Calculated properties

Compound	Case	Method	Remark	Result
rutile TiO2 with 2 N for O and 1 O vacancy in 8 formula units	lowest arrangement found, stress-free, space group Imm2, the ideal rutile cell's axes a ≤ b, single domain at 0 K and fixed strain	DFT-LDA	the same calculation in r2SCAN+rVV10 missed its lab check; undoped rutile TiO2 comes out much too soft	lowest principal static dielectric constant 50.2; intermediate principal static relative permittivity 61.2; largest principal static dielectric constant 84.1
amorphous indium gallium zinc oxide with an atomic ratio of In:Ga:Zn = 1:3:2	O atom (of a hydroxyl; neighbours Ga at 1.99 Å (which has 5 O), Ga at 2.02 Å (4 O), In at 2.43 Å (5 O); H at 0.971 Å; 0.97 Å from the defect) at an O vacancy holding two H (charge +2; as one H on metal and a hydroxyl; the missing O was bonded to 2 In, 1 Ga and 1 Zn; nearest metals Ga at 1.7 Å, In at 2.2 Å, Zn at 2.6 Å, In at 2.7 Å and Ga at 3.7 Å)	HSE06 on r2SCAN geometries	such values missed their lab check; a learned potential made the glass	C_Q(¹⁷O) -6.42 MHz; EFG tensor asymmetry 0.28